At the r2SCAN with semicore states level, an O atom (bonded to 2 In and 2 Zn at 1.97 to 2.25 Å) in amorphous In-Ga-Zn oxide (In:Ga:Zn = 1:1:4) (defect-free, quenched sample 6) (remark: such values missed their lab check; a learned potential made the glass) shows a C_Q (e²qQ/h) of ¹⁷O of -2.41 MHz.
At the HSE06 on r2SCAN geometries level, an O atom (bonded to 1 In, 1 Ga and 1 Zn; 3.14 Å from the defect) at interstitial H (charge -1; as a hydroxyl; nearest metals Ga at 2.4 Å, Ga at 2.5 Å, In at 3.1 Å, Ga at 3.3 Å and Ga at 3.3 Å) in amorphous InGaZnO_x (In/Ga/Zn molar ratio 1/2/1) (remark: such values missed their lab check; a learned potential made the glass; metals trap two of the electrons, and in HSE06 such forms are almost never as stable as charge +1; includes a lasting rearrangement of the glass) shows a C_Q (e²qQ/h) of ¹⁷O of 5.75 MHz.
According to r2SCAN meta-GGA, an O atom (bonded to 2 In, 1 Ga and 1 Zn; to 1 In, 1 Ga and 1 Zn without the defect; 2.50 Å from the defect) at interstitial H (charge -1; as H on metal; nearest metals Ga at 1.8 Å, In at 1.9 Å, Zn at 3.0 Å, In at 3.4 Å and In at 3.4 Å) in amorphous InGaZnO_x (In/Ga/Zn molar ratio 3/1/1) (remark: such values missed their lab check; a learned potential made the glass; usually not the lowest form at this charge; the sign means little, as η is near 1) has a C_Q (e²qQ/h) of ¹⁷O of 2.73 MHz and an EFG asymmetry parameter η of 0.94.
At the LAK on r2SCAN geometries level, an O atom (bonded to 2 In and 2 Ga at 1.85 to 2.22 Å) in amorphous In-Ga-Zn oxide (In:Ga:Zn = 3:2:1) (defect-free, quenched sample 4) (remark: such values missed their lab check; a learned potential made the glass) shows a C_Q (e²qQ/h) of ¹⁷O of 2.32 MHz.
At the HSE06 on r2SCAN geometries level, an O atom (bonded to 3 Ga; 3.98 Å from the defect) at interstitial H (charge -1; as a hydroxyl; nearest metals Ga at 2.5 Å, Ga at 2.5 Å, Ga at 2.5 Å, Ga at 2.6 Å and In at 2.8 Å) in amorphous In-Ga oxide (In:Ga = 1:2) (remark: such values missed their lab check; a learned potential made the glass; metals trap two of the electrons, and in HSE06 such forms are almost never as stable as charge +1; includes a lasting rearrangement of the glass) shows a C_Q (e²qQ/h) of ¹⁷O of 4.93 MHz.
According to LAK on r2SCAN geometries, an O atom (bonded to 2 In and 1 Ga; 3.02 Å from the defect) at interstitial H (charge -1; as H on metal; nearest metals Ga at 1.9 Å, In at 1.9 Å, Ga at 3.0 Å, Ga at 3.2 Å and Ga at 3.3 Å) in amorphous InGaZnO_x (In/Ga/Zn molar ratio 2/3/1) (remark: such values missed their lab check; a learned potential made the glass; usually not the lowest form at this charge) has a C_Q (e²qQ/h) of ¹⁷O of 5.03 MHz.
According to HSE06 on r2SCAN geometries, an O atom (bonded to 1 Ga and 2 Zn; 3.69 Å from the defect) at an O vacancy holding two H (charge +2; as one H on metal and a hydroxyl; the missing O was bonded to 3 Ga and 1 Zn; nearest metals Ga at 1.8 Å, Ga at 2.0 Å, Ga at 2.4 Å, Zn at 2.7 Å and Ga at 3.5 Å) in amorphous InGaZnO_x (In/Ga/Zn molar ratio 1/4/1) (remark: such values missed their lab check; a learned potential made the glass) has a C_Q (e²qQ/h) of ¹⁷O of 5.56 MHz.
At the r2SCAN with semicore states level, an O atom (bonded to 4 Zn at 1.94 to 2.05 Å) in amorphous indium-zinc oxide (1:5 In:Zn) (defect-free quenched configuration #4) (remark: such values missed their lab check; a learned potential made the glass) shows a C_Q (e²qQ/h) of ¹⁷O of 4.28 MHz.
According to r2SCAN meta-GGA, an O atom (bonded to 3 In and 1 Zn; 2.71 Å from the defect) at interstitial H (charge +1; as a hydroxyl; nearest metals Zn at 2.4 Å, Zn at 2.5 Å, Zn at 2.5 Å, In at 2.8 Å and Zn at 2.9 Å) in amorphous indium-zinc oxide (2:1 In:Zn) (remark: such values missed their lab check; a learned potential made the glass) has a C_Q (e²qQ/h) of ¹⁷O of 2.84 MHz and an EFG asymmetry parameter η of 0.68.
At the r2SCAN meta-GGA level, an O atom (bonded to 2 Ga and 1 Zn; 2.92 Å from the defect) at an O vacancy holding two H (charge 0; as two H on metals; the missing O was bonded to 2 Ga and 2 Zn; nearest metals Ga at 2.2 Å, Ga at 2.4 Å, Zn at 2.5 Å, Zn at 2.6 Å and Ga at 3.6 Å) in amorphous Ga-Zn oxide (Ga:Zn = 2:1) (remark: such values missed their lab check; a learned potential made the glass) shows a C_Q (e²qQ/h) of ¹⁷O of 3.45 MHz and an EFG asymmetry parameter η of 0.23.
At the HSE06 on r2SCAN geometries level, an O atom (bonded to 3 In; 3.90 Å from the defect) at interstitial H (charge +1; as a hydroxyl; nearest metals Zn at 2.5 Å, Zn at 2.5 Å, In at 2.7 Å, In at 3.0 Å and In at 3.0 Å) in amorphous indium-zinc oxide (1:1 In:Zn) (remark: such values missed their lab check; a learned potential made the glass) shows a C_Q (e²qQ/h) of ¹⁷O of 3.85 MHz.
According to r2SCAN meta-GGA, an O atom (bonded to 3 Zn; 3.23 Å from the defect) at interstitial H (charge +1; as a hydroxyl; nearest metals Zn at 2.3 Å, Zn at 2.4 Å, Ga at 2.8 Å, Zn at 3.1 Å and Ga at 3.2 Å) in amorphous InGaZnO_x (In/Ga/Zn molar ratio 1/1/2) (remark: such values missed their lab check; a learned potential made the glass) has a C_Q (e²qQ/h) of ¹⁷O of 5.38 MHz and an EFG asymmetry parameter η of 0.51.
According to LAK on r2SCAN geometries, an O atom (bonded to 4 In; 3.15 Å from the defect) (the higher in coupling of 2 such) at an O vacancy (charge 0; the missing O was bonded to 3 In and 1 Zn; nearest metals In at 2.1 Å, Zn at 2.1 Å, In at 2.1 Å, In at 2.4 Å and In at 3.8 Å) in amorphous indium-zinc oxide (5:1 In:Zn) (remark: such values missed their lab check; a learned potential made the glass; it may ionize in a larger cell) has a C_Q (e²qQ/h) of ¹⁷O of 1.62 MHz.
According to r2SCAN meta-GGA, an O atom (bonded to 3 In; 3.85 Å from the defect) at interstitial H (charge -1; as a hydroxyl; nearest metals Ga at 2.4 Å, In at 2.6 Å, Ga at 2.8 Å, In at 3.0 Å and In at 3.1 Å) in amorphous indium-gallium oxide (2:1 In:Ga) (remark: such values missed their lab check; a learned potential made the glass; metals trap two of the electrons, and in HSE06 such forms are almost never as stable as charge +1) has a C_Q (e²qQ/h) of ¹⁷O of 5.49 MHz and an EFG asymmetry parameter η of 0.23.
At the r2SCAN meta-GGA level, an O atom (bonded to 1 Ga and 2 Zn; 3.26 Å from the defect) at interstitial H (charge -1; as H on metal; nearest metals Zn at 1.6 Å, Zn at 1.7 Å, Zn at 2.5 Å, Zn at 3.0 Å and Ga at 3.0 Å) in amorphous gallium-zinc oxide (1:5 Ga:Zn) (remark: such values missed their lab check; a learned potential made the glass; usually not the lowest form at this charge; includes a lasting rearrangement of the glass) shows a C_Q (e²qQ/h) of ¹⁷O of 4.38 MHz and an EFG asymmetry parameter η of 0.23.
At the r2SCAN with semicore states level, an O atom (bonded to 2 In and 2 Ga at 1.89 to 2.32 Å) in amorphous indium-gallium oxide (3:1 In:Ga) (defect-free quenched configuration #6) (remark: such values missed their lab check; a learned potential made the glass; the sign means little, as η is near 1) shows a C_Q (e²qQ/h) of ¹⁷O of -2.23 MHz.
According to LAK on r2SCAN geometries, an O atom (bonded to 1 In, 1 Ga and 2 Zn; 3.17 Å from the defect) at an O vacancy (charge 0; the missing O was bonded to 2 In and 2 Zn; nearest metals Zn at 1.6 Å, Zn at 1.7 Å, In at 2.0 Å, In at 2.3 Å and Ga at 3.3 Å) in amorphous InGaZnO_x (In/Ga/Zn molar ratio 5/1/3) (remark: such values missed their lab check; a learned potential made the glass; the structure isn't a minimum in HSE06) has a C_Q (e²qQ/h) of ¹⁷O of -1.96 MHz.
According to r2SCAN with semicore states, an O atom (bonded to 1 Ga and 3 Zn at 1.86 to 2.16 Å) in amorphous In-Ga-Zn oxide (In:Ga:Zn = 2:1:3) (defect-free, quenched sample 6) (remark: such values missed their lab check; a learned potential made the glass; the sign means little, as η is near 1) has a C_Q (e²qQ/h) of ¹⁷O of 3.52 MHz.
According to LAK on r2SCAN geometries, an O atom (bonded to 3 Ga; 2.89 Å from the defect) at an O vacancy holding two H (charge 0; as two H on metals; the missing O was bonded to 3 Ga; nearest metals Ga at 1.6 Å, Ga at 2.0 Å, Ga at 2.1 Å, Ga at 3.0 Å and Ga at 3.6 Å) in Ga2O3 in the amorphous state (remark: such values missed their lab check; a learned potential made the glass) has a C_Q (e²qQ/h) of ¹⁷O of 4.38 MHz.
According to r2SCAN meta-GGA, an O atom (neighbours Ga at 1.86 Å (which has 4 O), Ga at 1.91 Å (4 O), Ga at 2.06 Å (5 O); 1.6 Å from the defect) at an O vacancy (charge +2; the missing O was bonded to 2 Ga and 1 Zn; nearest metals Ga at 2.0 Å, Ga at 2.1 Å, Zn at 2.5 Å, Ga at 3.6 Å and Zn at 3.7 Å) in amorphous gallium-zinc oxide (5:1 Ga:Zn) (remark: such values missed their lab check; a learned potential made the glass) has a C_Q (e²qQ/h) of ¹⁷O of 6.00 MHz and an EFG asymmetry parameter η of 0.27.
According to LAK on r2SCAN geometries, an O atom (bonded to 2 In and 2 Zn at 1.92 to 2.25 Å) in amorphous indium-zinc oxide (1:2 In:Zn) (defect-free quenched configuration #6) (remark: such values missed their lab check; a learned potential made the glass; the sign means little, as η is near 1) has a C_Q (e²qQ/h) of ¹⁷O of 1.48 MHz.
At the r2SCAN meta-GGA level, an O atom (bonded to 1 In and 2 Ga; 1.70 Å from the defect) at interstitial H (charge +1; as a hydroxyl; nearest metals Ga at 2.4 Å, In at 2.6 Å, Ga at 2.7 Å, Ga at 2.9 Å and Ga at 3.0 Å) in amorphous indium-gallium oxide (1:5 In:Ga) (remark: such values missed their lab check; a learned potential made the glass) shows a C_Q (e²qQ/h) of ¹⁷O of -3.59 MHz and an EFG asymmetry parameter η of 0.53.
According to HSE06 on r2SCAN geometries, an O atom (bonded to 2 Ga and 2 Zn; 3.09 Å from the defect) at an O vacancy (charge +2; the missing O was bonded to 2 Ga and 1 Zn; nearest metals Ga at 1.9 Å, Zn at 2.0 Å, Ga at 2.7 Å, Ga at 3.3 Å and Zn at 3.4 Å) in amorphous gallium-zinc oxide (1:1 Ga:Zn) (remark: such values missed their lab check; a learned potential made the glass) has a C_Q (e²qQ/h) of ¹⁷O of -2.30 MHz.
At the r2SCAN meta-GGA level, an O atom (bonded to 2 In and 1 Zn; 3.08 Å from the defect) at an O vacancy with one H 2.1 Å away (charge -1; as H on metal; the missing O was bonded to 1 Ga and 3 Zn; the metals nearest to the vacant site are Ga at 1.7 Å, Zn at 1.8 Å, Zn at 2.0 Å, Zn at 2.6 Å and Zn at 2.7 Å) in a-InGaZnO4 model prepared by cooling at 270 K/ps (remark: such values missed their lab check; a learned potential made the glass; it may ionize in a larger cell; metals trap two of the electrons, and in HSE06 such forms are almost never as stable as charge +1; includes a lasting rearrangement of the glass) shows a C_Q (e²qQ/h) of ¹⁷O of 4.74 MHz and an EFG asymmetry parameter η of 0.04.